[r²SCAN+rVV10] Ag4SbSe4 [C2/m, #12]: C11 = 49.0 GPa, C12 = 23.8 GPa, C13 = 9.6 GPa, C22 = 62.5 GPa, C23 = 0.1 GPa, C33 = 57.3 GPa
[DFT (r2SCAN)] Au3InMg2Y3 [Amm2, #38]: C11 = 99.4 GPa, C12 = 72.9 GPa, C13 = 70.3 GPa, C22 = 115 GPa, C23 = 58.9 GPa, C33 = 120 GPa